DFT results

PBE+U gives CoMnBO₄ (P2₁/c, monoclinic) a largest local spin magnetic moment μ_spin of 3.930 Bohr magnetons.
DFT-HSE06 gives SbFeCTe (Pmn2₁, orthorhombic) a largest local spin magnetic moment μ_spin of 2.747 Bohr magnetons.
DFT-HSE06 gives a 2D sheet of manganese nickel chloride MnNiCl₄ a largest local spin magnetic moment μ_spin of 4.448 Bohr magnetons.
In the lab, La2NiO4 (phase not stated) shows an ordered moment of 1.68 μB (for Ni, neutron diffraction). DFT-r2SCAN gives the lanthanum nickel oxide La₂NiO₄ (Fmmm, orthorhombic) a largest local spin magnetic moment μ_spin of 1.505 Bohr magnetons.
r2SCANh predicts that MnNBr (P6̄m2, hexagonal) (pressurized to 2 GPa) (remark: not the ground state) has a largest local spin magnetic moment μ_spin of 4.482 Bohr magnetons.
DFT-PBEsol gives the hafnium titanium vanadium oxide Hf₂TiVO₈ (Pm, monoclinic) a largest local spin magnetic moment μ_spin of 0.909 Bohr magnetons.
DFT-PBEsol predicts that the titanium aluminum nitride Ti₃AlN₄ (Pm3̄m, cubic) (with the lattice vectors of Sc₃AlN₄) has a largest local spin magnetic moment μ_spin of 0.000 Bohr magnetons.
PBE+U gives the sodium vanadium oxide Na₃V₃O₈ (P3̄m1, trigonal) a largest local spin magnetic moment μ_spin of 1.800 Bohr magnetons.
DFT-PBE predicts that the hafnium titanium niobium oxide Hf₂TiNbO₈ (P2/m, monoclinic) has a largest local spin magnetic moment μ_spin of 0.303 Bohr magnetons.
r2SCAN0 gives the nickel tin chloride NiSnCl₆ (R3, rhombohedral) a largest local spin magnetic moment μ_spin of 1.703 Bohr magnetons.
PBE+U gives the magnesium thallium nickel oxide Mg₃TlNiO₆ (R3̄c, rhombohedral) a largest local spin magnetic moment μ_spin of 1.450 Bohr magnetons.
WC predicts that Mn3HgSeSTe2 (P3m1) has a largest local spin magnetic moment μ_spin of 4.245 Bohr magnetons.
DFT-PBEsol gives Li₂Cr₃TeO₈ (R3̄m, rhombohedral) a largest local spin magnetic moment μ_spin of 2.670 Bohr magnetons.
PBE+U predicts that the sodium copper nickel fluoride Na₄Cu₃NiF₁₂ (Im3̄m, cubic) has a largest local spin magnetic moment μ_spin of 1.790 Bohr magnetons.
DFT-PBE gives a 2D sheet of CuBrCl a largest local spin magnetic moment μ_spin of 0.003 Bohr magnetons.
DFT (LDA) gives intermetallic HfNi₁₂Ga₃ (P4/mmm, tetragonal) (ε_biax = +2% in the (001) plane, all other strains zero) a largest local spin magnetic moment μ_spin of 0.059 Bohr magnetons, a strain-induced change in total energy of 11.96 meV/atom and an average in-plane stress (tensile positive) of 8.594 GPa.